Calculated properties

Calculations on Cu2 Mg1 S3 Se1 Si1 in No. 31 with r²SCAN+rVV10 with independent particles and HSE06's gap, where absorption reaches 1 per μm (remark: by direct transitions alone, 0.27 eV above the indirect gap) yield an E(α = 1 μm⁻¹) of 3.05 eV.

Calculations on the (201) surface of B2 Ti2 W1 in No. 127 with DFT-r2SCAN yield a workfunction of 4.3 eV.